Relaxed structures from a DFT study of the aqueous equilibrium [TiF(H2O)5]²⁺ ⇌ [TiF(OH)(H2O)4]⁺ + H⁺

They can include metastable forms and fragments. Learned potentials proposed many of the starting structures.

A dissolved species (1 F, 9 H, 5 O and 1 Ti atoms, charge +1, doublet), relaxed in B3LYP-D4 in a continuum of water:
16
pbc="F F F"
Ti 0.161 0.102 -0.05
F 0.262 1.606 -1.171
O 0.516 1.476 1.638
O 0.022 -1.132 -1.866
O -0.239 -1.318 1.081
O 2.273 -0.226 -0.107
O -2.02 0.564 -0.045
H 0.194 2.386 1.528
H 0.163 1.176 2.492
H -0.362 -0.704 -2.65
H -0.462 -1.969 -1.764
H -0.995 -1.71 1.538
H 2.633 -1.011 -0.551
H 2.814 -0.083 0.688
H -2.351 1.044 -0.821
H -2.609 -0.2 0.061

A dissolved species (1 F, 7 H, 4 O and 1 Ti atoms, charge +1, doublet), relaxed in B3LYP-D4 in a continuum of water:
13
pbc="F F F"
Ti 0.103 0.039 -0.457
F 1.322 -0.178 -1.829
O 0.47 -0.879 1.36
O -1.473 1.017 -0.577
O -0.869 -1.761 -1.042
O 1.226 1.686 0.283
H -1.29 -2.338 -0.384
H 1.238 2.537 -0.185
H 0.883 -0.458 2.132
H -1.496 1.959 -0.348
H 0.068 -1.713 1.655
H -1.42 -1.802 -1.842
H 1.239 1.892 1.233

A dissolved species (1 F, 9 H, 5 O and 1 Ti atoms, charge +1, doublet), relaxed in B3LYP-D4 in a continuum of water:
16
pbc="F F F"
Ti 0.493 0.121 0.321
F 1.677 1.49 0.725
O 1.506 -0.282 -1.524
O -0.686 1.726 -0.767
O 1.056 -1.508 1.093
O -0.667 0.541 2.089
O -1.282 -0.925 -0.504
H 0.99 -0.45 -2.329
H 2.262 -0.892 -1.548
H -0.376 2.635 -0.628
H -1.646 1.754 -0.624
H 1.512 -2.171 0.552
H -0.41 0.132 2.932
H -1.635 0.48 2.041
H -1.277 -1.891 -0.399
H -1.515 -0.76 -1.432

A dissolved species (1 F, 9 H, 5 O and 1 Ti atoms, charge +1, doublet), relaxed in B3LYP-D4 in a continuum of water:
16
pbc="F F F"
Ti 0.061 0.465 0.37
F -0.197 2.306 0.359
O 2.106 0.708 -0.238
O -0.524 0.628 -1.826
O 0.527 -0.126 2.097
O 0.234 -1.62 -0.33
O -2.021 0.14 0.836
H 2.777 0.957 0.419
H 2.516 0.032 -0.803
H -0.892 1.488 -2.087
H -1.135 -0.035 -2.184
H 1.442 -0.375 2.298
H 0.172 -1.837 -1.275
H -0.294 -2.289 0.135
H -2.304 0.198 1.763
H -2.466 -0.64 0.465

A dissolved species with 12 outer waters (1 F, 33 H, 17 O and 1 Ti atoms, charge +1, doublet), relaxed in B3LYP-D4 in a continuum of water:
52
pbc="F F F"
Ti 0.786 0.224 -0.422
F 1.23 1.659 -1.577
O 1.11 1.549 1.225
O 0.58 -0.908 -2.277
O 0.094 -1.254 0.644
O 2.761 -0.43 -0.104
O -1.366 0.821 -0.545
H 0.266 1.807 1.678
H 1.748 1.21 1.894
H 0.138 -0.37 -2.989
H 0.059 -1.746 -2.216
H -0.857 -1.457 0.59
H 3.036 -1.334 -0.433
H 3.049 -0.349 0.835
H -1.622 1.427 -1.288
H -1.937 0.015 -0.621
O 2.926 0.061 2.598
H 2.239 -0.516 3.014
H 3.597 0.238 3.274
O 0.936 -3.709 -0.018
H 0.668 -2.811 0.328
H 0.852 -4.325 0.726
O -0.894 -3.2 -1.968
H -1.026 -3.837 -2.686
H -0.292 -3.63 -1.314
O -2.564 -1.591 -0.497
H -2.136 -2.241 -1.101
H -3.505 -1.817 -0.464
O -1.876 2.523 -2.574
H -2.75 2.921 -2.704
H -1.277 3.244 -2.236
O -0.605 0.637 -4.15
H -1.12 1.326 -3.669
H -1.253 0.17 -4.698
O -1.482 0.243 4.031
H -2.266 -0.325 4.075
H -0.736 -0.366 3.809
O 3.374 -2.887 -0.913
H 3.394 -2.967 -1.879
H 2.529 -3.318 -0.632
O 0.669 -1.309 3.24
H 0.687 -2.227 3.549
H 0.451 -1.351 2.263
O -1.424 2.044 1.978
H -1.543 1.397 2.718
H -1.623 1.563 1.145
O 0.01 4.098 -1.489
H -0.255 4.276 -0.555
H 0.568 3.292 -1.448
O -0.758 4.6 1.14
H -1.057 3.748 1.528
H -1.532 5.182 1.182

A dissolved species with 12 outer waters (1 F, 33 H, 17 O and 1 Ti atoms, charge +1, doublet), relaxed in B3LYP-D4 in a continuum of water:
52
pbc="F F F"
Ti 0.486 0.756 -0.34
F 0.911 1.518 -2.028
O 1.429 2.401 0.627
O -0.438 -0.941 -1.478
O -0.28 0.038 1.273
O 2.323 -0.264 -0.27
O -1.489 1.868 -0.541
H 0.781 3.12 0.844
H 1.956 2.22 1.449
H -0.79 -0.716 -2.376
H -1.147 -1.469 -1.025
H -1.254 -0.056 1.315
H 2.375 -1.059 -0.852
H 2.737 -0.492 0.617
H -1.765 1.987 -1.494
H -2.194 1.324 -0.118
O -3.056 0.037 0.778
H -2.993 -0.886 0.431
H -3.827 0.066 1.363
O -2.343 -2.386 -0.231
H -2.885 -2.955 -0.8
H -1.859 -2.995 0.392
O 2.643 1.739 2.953
H 3.149 2.369 3.488
H 1.762 1.627 3.4
O 1.633 -0.073 -4.113
H 1.497 0.581 -3.394
H 1.872 -0.89 -3.63
O 1.918 -2.171 -2.163
H 2.026 -3.132 -2.107
H 0.977 -1.983 -1.937
O 3.261 -0.834 2.133
H 3.147 0.058 2.533
H 2.464 -1.338 2.416
O 0.771 -2.043 2.571
H 0.516 -1.946 3.502
H 0.36 -1.26 2.104
O -0.928 -3.919 1.484
H -0.264 -3.306 1.888
H -0.403 -4.595 1.027
O -0.659 4.103 0.86
H -1.084 4.159 1.729
H -1.142 3.39 0.381
O 0.109 1.234 3.7
H -0.074 0.846 2.805
H -0.434 2.035 3.744
O -1.092 -0.252 -4.028
H -0.13 -0.237 -4.27
H -1.521 -0.873 -4.636
O -2.136 2.132 -3.127
H -1.826 1.291 -3.54
H -3.088 2.171 -3.308
